First-principles data

With LDA, we obtain for In4SiS3 (Cmmm) a DOS within ~0.4 eV of E_F of 0.299 states/eV per atom.

Calculations on MoAu2 (Cmcm) with EAM (force field) yield a bulk elastic modulus of 152 GPa.

Calculations on GaTaO4 (P1) with AM05 (remark: doubtful: it includes the strain energy of another functional's geometry) yield an E_f of -2.4 eV atom⁻¹.

Calculations on ordered Mg0.5Cd0.5Cl (P63/mmc) with HSE06 (remark: doubtful: it includes the strain energy of another functional's geometry) yield an E_f of -1.3 eV atom⁻¹.

Calculations on Pb3Ge5Se2Te6 (Cm) (-0.5% [100] uniaxial strain) with PBEsol yield a ΔE vs. the undeformed cell of 0.091 meV atom⁻¹ and a uniaxial stress (tension positive) of -0.203 GPa.

With PBEsol, we obtain for Ca4Ir2Co2AlGa (C2) an E_f of -0.3 eV atom⁻¹.

Calculations on V3SnO8 (P2) (+0.75% biaxial strain in the (100) plane) with PBEsol yield a DOS within ~0.4 eV of E_F of 0.442 states/eV per atom, a spin polarisation of the electronic states near the Fermi level of 88.56 %, a maximum local spin moment of 1.128 Bohr magnetons, a ΔE vs. the undeformed cell of 0.943 meV atom⁻¹ and an average in-plane stress (σ_xx + σ_yy)/2 (tensile > 0) of 2.242 GPa.

Calculations on Si2BiO3 (Cmcm) with HSE06 yield a calculated electronic band gap of 0.0 eV.

Calculations on Hg2SnS2Te (I4/mmm) with PBEsol yield a DOS within ~0.2 eV of E_F of 0.288 states/eV per atom.

Calculations on Ti3SiB (Cmcm) (in the unit cell of Ti3SiC) with PBEsol yield a DOS within ~0.2 eV of E_F of 0.679 states/eV per atom, a Hill shear modulus of 100.7 GPa, a polycrystalline Young's modulus (Hill) of 256.0 GPa, a Poisson's ratio (Voigt–Reuss–Hill average) of 0.271, a longitudinal sound velocity v_l (polycrystalline) of 8.368 km/s and a transverse wave speed c_T in a polycrystalline solid of 4.687 km/s.

In the lab, unstrained ZnS (phase not stated) shows an electron mass of 0.28 m_e (at Γ). Calculations on 6H-ZnS (-1.5% [11-20] uniaxial strain) with PBEsol yield a CBM effective mass of 0.17 m_e.

Calculations on FeNi6Cu (P4/mmm) with r²SCAN+SOC yield a magnetic moment of 0.8 μB per atom.

Calculations on Mg4La2NdCu4 (Immm) with MACE-MPA-0 (machine-learned potential) (remark: doubtful: it relaxed to a cell whose proportions differ from the given one's by over 8%) yield a lowest q = 0 optical phonon frequency ν_opt (minus sign if imaginary) of 54.50 cm^-1.

Calculations on NaMg2InSe4 (Ama2) with PET-MAD-S 1.6+D3(BJ) (machine-learned potential) yield a mean atomic volume of 28 A^3/atom.

With PBEsol, we obtain for B2 AgSc (Pm-3m) (+1% biaxial strain in (001), no Poisson relaxation) a mean nearest-neighbor separation of 2.949 Å, a shortest Ag–neighbor distance in the first coordination shell of 2.949 Å and a maximum first-shell bond length around silver of 2.949 Å.

Calculations on MgCN2 (R-3m) with vdW-DF-cx yield a calculated electronic band gap of 3.5 eV.

Calculations on Ir2Co3 (I4/mmm) with PBEsol yield a magnetic moment of 0.9 μB per atom.

With HSE06, we obtain for Ti8Rh (I4/mmm) a mean atomic volume of 16 A^3/atom.

With MACE-MPA-0 (machine-learned potential), we obtain for Zr3NbMg2C2 (P-6m2) a mean atomic volume of 18 A^3/atom.

With PBEsol+SOC, we obtain for Na2CdMnCl6 (R3) a maximum local spin moment of 4.398 Bohr magnetons and a largest absolute orbital contribution to an atom's magnetic moment of 0.003 Bohr magnetons.

With r2SCAN, we obtain for HfTa2Mn3 (I4/mmm) (I4/mmm chemical order, 67% hetero-pairs) (remark: doubtful: the cells may be in different spin or electronic states, so their differences needn't come from the stated change) a DOS within ~0.4 eV of E_F of 0.596 states/eV per atom.

With vdW-DF2, we obtain for TaIrCoCu (F-43m) a DOS within ~0.2 eV of E_F of 0.355 states/eV per atom and an average Fermi velocity of 3.365 10⁵ m/s.

With PET-OMat-S (machine-learned potential), we obtain for Pt2NiSi3 (R3m) a Hill shear modulus of 21.53 GPa, a polycrystalline Young's modulus (Hill) of 61.66 GPa, a C11 of 174.7 GPa, a C12 of 140.5 GPa, a C13 of 127.0 GPa and a C33 of 231.8 GPa.

Calculations on Pb2HfTiO6 (Fm-3m) with LDA yield an E_f of -2.8 eV atom⁻¹.